First-principles data

compound	case	theory	remark	result
aqueous oxidation of the Si-Si bond of SiH2(OH)-SiH2PH2 (a cluster model of phosphorus-doped silicon) by H2O2	3 additional explicit water molecules, 1 M etchant, stepwise oxidation	LC-ωPBE-D3(BJ)/SMD//B3LYP-D4	this method missed its lab check	Gibbs energy barrier at 25 °C (largest rise from the reactants or any minimum reached first) 111.6 kJ/mol; log10 of the Eyring rate per bond in s⁻¹ (25 °C, 1 mol/L of etchant) -6.8
GaN with dual cation substitution by Mg (8.33%) and Si (8.33%) in the layered-hexagonal (h-BN-type) phase, layers held planar	no applied stress, one SQS realization with cell contents Ga40Mg4Si4N48	DFT-r2SCAN	not checked against measurements	energy relative to the wurtzite phase 448.2 meV per formula unit
amorphous indium gallium zinc oxide with an atomic ratio of In:Ga:Zn = 3:1:2	hydroxyl's O at interstitial H (charge -1; with two electrons trapped on metals)	DFT-r2SCAN	such values missed their lab check; a learned potential made the glass; most sites may ionize in a larger cell; some sites aren't minima in HSE06; some sites include a lasting rearrangement of the glass; most sites are probably less stable than at charge +1	size of the quadrupole coupling C_Q of ¹⁷O (mean over 20 sites) 5.69 MHz; size of the quadrupole coupling C_Q of ¹⁷O (lowest of 20 sites) 4.24 MHz; size of the quadrupole coupling C_Q of ¹⁷O (highest of 20 sites) 7.74 MHz; scatter (1σ) of the size of the quadrupole coupling C_Q of ¹⁷O (over 20 sites) 0.74 MHz; size of the quadrupole coupling C_Q of ¹⁷O (mean over the 6 sites where it's bonded to 2 In and 1 Zn) 5.57 MHz; size of the quadrupole coupling C_Q of ¹⁷O (mean over the 3 sites where it's bonded to 1 In and 1 Ga) 6.97 MHz
silicon (100) surface in the 2×1 reconstruction with one hydrogen atom bonded to each dimer atom	C atom (in C10H10Ni; bonded to H, 2 C and Ni; one of 8 alike) of reacted NiCp2 (inserted into a surface Si-Si bond), adsorption density 0.85 nm⁻²	r2SCAN+rVV10	other products may be lower	bond length C-H 1.08 Å; shortest bond length C-C 1.42 Å; longest bond length C-C 1.44 Å; bond length C-Ni 2.07 Å; height above the adsorbate-free surface's top heavy atom 5.6 Å